ScTiFe2Re2 (Imm2)
functional: PBEsol+DMFT
largest local d moment surviving at long times in the paramagnet: 0.975 μB
max. d-shell μ<sub>inst</sub>: 2.030 μB
m*/m<sub>band</sub>: 1.862

Rh6AsP3 (Fmm2)
functional: vdW-DF-cx
remark: doubtful: it includes the strain energy of another functional's geometry
mixing enthalpy with respect to P-4m2 Rh<sub>3</sub>P<sub>2</sub> and P-4m2 Rh<sub>3</sub>As<sub>2</sub>: -1.141 meV atom⁻¹

MgCdZn<sub>5</sub>S<sub>7</sub> (magnesium cadmium zinc sulfide) (R3m)
functional: DFT (PBEsol)
electron band mass: 0.18 m_0

MgCd<sub>2</sub>P<sub>2</sub> (magnesium cadmium phosphide) (P-3m1)
functional: r2SCAN meta-GGA
E<sub>form</sub>: -0.30 eV/atom